DFT results

formula; symmetry; method; remark; formation energy per atom [eV/atom]; measured
rhombohedral ordered Cd0.75Zn0.25S0.5Te0.5; R3m; HSE06; -; -0.67; -
Hf5Ru4Co; P4/mmm; MACE-MPA-0 (machine-learned potential); -; -0.72; -
cubic In1 S1; Pm-3m; PBEsol; -; -0.23; In1 S1 (Pnnm): formation enthalpy = -138.1 kJ/mol (298.15 K)
monoclinic Mg2 O4 Sn1 Zn1; P2/m; TM; -; -1.85; -
monoclinic Cd2 Hg1 Pb2 Se5; Cm; PBEsol; -; -0.36; -
Mg2Ni3Si; R-3m; HSE06; doubtful: it includes the strain energy of another functional's geometry; -0.48; -
orthorhombic N1 Si1 Y3; Cmcm; MS-B86bl; doubtful: it includes the strain energy of another functional's geometry; -0.95; -
monoclinic ordered Hf0.75Ti0.25RhGe; Pm; r2SCAN; -; -0.90; -